Simulation summary

When ScTaO4 (space group #119) is calculated with LDA, the min. optical phonon freq. at Γ (imag. as negative) is 118.8 cm-1, the relative permittivity ε_r (electronic contribution, averaged over directions) is 4.833, the polarization-averaged long-wavelength refractive index is 2.199 and the linear birefringence (e-ray index minus o-ray index) is -0.085.
We ran AM05 on MgSc2Ga2 (space group #127) (ε_biax = +1.5% in the (001) plane) and found that its DOS near E_F (about ±0.2 eV) is 0.749 states/eV per atom.